crystal, symmetry, theory, remark, result
Ti2WPd, No. 123, r2SCAN meta-GGA, -, d_NN(Ti–Pd) 2.72 Å; d_NN(Ti–W) 2.72 Å
Ni4InSb12, No. 204, r2SCAN meta-GGA, -, η of the EFG at Sb 0.72; Sb quadrupolar coupling magnitude 135 MHz; frequency of the uppermost Sb NQR line 37.4 MHz
PdAu2Sb4, No. 12, r2SCAN meta-GGA, -, Fermi-level DOS projected onto Pd 4d orbitals (per eV per Pd atom) 0.30; Fermi-level DOS projected onto Au 5d orbitals (per eV per Au atom) 0.14; Fermi-level DOS projected onto Sb 5s orbitals (per eV per Sb atom) 0.074; Fermi-level DOS projected onto Sb 5p orbitals (per eV per Sb atom) 0.56
LiZr2(AsO4)3, No. 167, r2SCAN meta-GGA, -, VB1–VB2 splitting 0.00 eV
Rb2TlNiF6, No. 148, r2SCAN+U, -, mean atomic spin moment of nickel including its induced spin density 2 μB
Y4Rh7Bi6, No. 229, r2SCAN meta-GGA, -, volume per atom 21 Å³/atom
Ni5Ga2Sn, No. 139, r2SCAN meta-GGA, -, volume per atom 12 Å³/atom
Ba3Mn2Ge4O14, No. 5, r2SCAN+U, -, effective density of states in the valence band at room temperature 5.8e+20 cm⁻³; separation of the two highest valence bands in the VBM spin channel 0.11 eV; energy separation between the spin-up and spin-down valence-band maxima 0.85 eV
Ba2MnPt4Ga3, P-4m2, r2SCAN meta-GGA, -, computed E_gap with SO coupling 0.00 eV
YMn3Pd12, No. 123, r2SCAN meta-GGA, "metallic, and in good metals electrons carry most of the heat", "Pugh's ductility index (B/G) 2.92; longitudinal speed of sound 4.67 km s⁻¹; transverse speed of sound 2.26 km s⁻¹; average sound velocity 2.54 km s⁻¹; Θ_D 304 K; κ_ph,min 0.82 W m-1 K-1"
La4Y3Mg, No. 123, r2SCAN meta-GGA, -, Fermi-level DOS projected onto La 5d orbitals (per eV per La atom) 1.02; Fermi-level DOS projected onto La 4f orbitals (per eV per La atom) 0.093; Fermi-level DOS projected onto Y 4d orbitals (per eV per Y atom) 0.66
Ba2PdAl, No. 160, r2SCAN+rVV10, -, main component V_zz of the EFG tensor at Pd 6.31 ×10²¹ V/m²; η of the EFG at Pd 0.00; Pd quadrupolar coupling magnitude 101 MHz; frequency of the uppermost Pd NQR line 30.2 MHz; main component V_zz of the EFG tensor at Al 1.41 ×10²¹ V/m²; η of the EFG at Al 0.00
Ti3AlO, No. 63, r2SCAN meta-GGA, -, average partial charge on titanium by Bader partitioning 0.97 e; average partial charge on aluminum by Bader partitioning -1.40 e; average partial charge on oxygen by Bader partitioning -1.50 e
LaNi4Sn6, Fmm2, r2SCAN meta-GGA, -, absorption cross section per unit volume of a small sphere in water from 400 to 700 nm 13 μm²/μm³; absorption cross section per unit volume of a small sphere in water from 700 to 1350 nm 5.4 μm²/μm³
Te6O11Cl2, No. 63, r2SCAN+rVV10, -, "electron DOS effective mass 3.2 m0; electron effective density of states (Nc) at room temperature 1.4e+20 cm⁻³; CB1–CB2 separation 0.00 eV; hole mass 3.0 m0; m*_DOS,h 4.8 m0; effective density of states in the valence band at room temperature 2.6e+20 cm⁻³"
ZnInSn2, No. 123, r2SCAN meta-GGA, -, computed E_gap with SO coupling 0.00 eV
K5Li2EuF10, No. 62, r2SCAN meta-GGA, -, ΔE_f -3.2 eV/atom
VGaSn, No. 62, r2SCAN meta-GGA, -, V 3d electron count per atom (filled states) 4.0; centroid of the occupied V 3d PDOS (E_F = 0) -1.65 eV; Ga 4s electron count per atom (filled states) 1.1; centroid of the occupied Ga 4s PDOS (E_F = 0) -6.99 eV; Ga 4p electron count per atom (filled states) 2.3; centroid of the occupied Ga 4p PDOS (E_F = 0) -3.86 eV
RbRuF6, No. 166, HSE06 hybrid DFT, -, computed bandgap energy 3.9 eV
Ni7AlSi2, No. 139, r2SCAN meta-GGA, -, Ni 3d electron count per atom (filled states) 8.9; centroid of the occupied Ni 3d PDOS (E_F = 0) -2.17 eV; Al 3p electron count per atom (filled states) 2.5; centroid of the occupied Al 3p PDOS (E_F = 0) -3.99 eV; Si 3p electron count per atom (filled states) 3.1; centroid of the occupied Si 3p PDOS (E_F = 0) -4.47 eV
CaZrPt2As2, No. 194, r2SCAN meta-GGA, -, As 4p electron count per atom (filled states) 4.0; centroid of the occupied As 4p PDOS (E_F = 0) -3.57 eV
K2OsCl4F2, I4/mmm, r2SCAN+rVV10, -, net spin moment 0.0 Bohr magnetons per atom
Pd8Si, No. 139, r2SCAN meta-GGA, -, "mean ε2 over 800–2500 nm (interband only, no Drude term) 47"
PuPoO4, No. 141, r2SCAN+U, -, O 2p electron count per atom (filled states) 4.8; O 2p-band center vs. VBM (occupied states) -3.00 eV